First-principles data

tetragonal SnSi2CGe2 (I-4m2); DFT-PBE (remark: doubtful: it includes the strain energy of another functional's geometry); formation energy per atom: 0.47 eV atom⁻¹